formula; symmetry; theory; E_form [eV per atom]; experimental value
CsAgBr3; C2221; r2SCAN; -1.08; -
Sr2CaF6; Immm; r2SCAN; -4.23; -
Na4Si2As2O3; P321; PBE; -1.42; -
Ca4Fe3O9; Cm; r2SCAN; -2.43; -
zirconium dioxide; I4/m; PBE; -3.32; ZrO2 (monoclinic, P21/c): formation enthalpy -1101 kJ/mol
Nd3O4Cl; Pmma; r2SCAN; -3.38; -
Si9C6N4; Cm; PBE; -0.48; -
CuMn2F6; P-1; r2SCAN+U; -2.57; -
RbCrICl2; Pc; r2SCAN+U; -1.46; -
Ni2PdCl6; P21/m; PBE; -0.57; -
VSiB; Cmcm; PBE; -0.59; -
LuCd2NbO6; R3; r2SCANh; -2.52; -
Li2AuSb; C2/c; HSEsol; -0.55; -
RbHgAs; P63/mmc; HSEsol; -0.42; -
CaLaIn4; P63/mmc; r2SCAN; -0.60; -
NiCo3FeSe5; C2; r2SCAN; -0.28; -